## Na4Br3Cl (Pm-3m)
HSE06 hybrid DFT results
remark: doubtful: it includes the strain energy of another functional's geometry
energy of mixing from NaCl and NaBr in the Fm-3m structure: 8.511 meV/atom

## Na2BrCl (No. 123)
DFT (PBE) results
remark: doubtful: it includes the strain energy of another functional's geometry
energy of mixing from NaCl and NaBr in the Fm-3m structure: 11.42 meV/atom